According to binary-encounter-Bethe (BEB) theory on G0W0 levels//ωB97X-D3(BJ), gaseous Ta(NtBu)Cl3 (name: (tert-butylimido)trichlorotantalum) (remark: not checked against measurements) has a total electron impact ionisation cross-section at 70 eV of 28.1 Å², a total electron impact ionisation cross-section at 100 eV of 27.1 Å², a total electron impact ionisation cross-section at 200 eV of 21.2 Å², a total electron impact ionisation cross-section at 500 eV of 12.3 Å² and a total electron impact ionisation cross-section at 1000 eV of 7.42 Å².